Computed values

| crystal | space group | functional | result |
|---|---|---|---|
| potassium yttrium indium chloride KYIn₂Cl₆ | R3 | r²SCAN | volume 32.9 Å³/atom |
| Sr-Rh-Al compound SrRhAl₆ | P4/mmm | MS-PBEl | formation energy -0.43 eV per atom |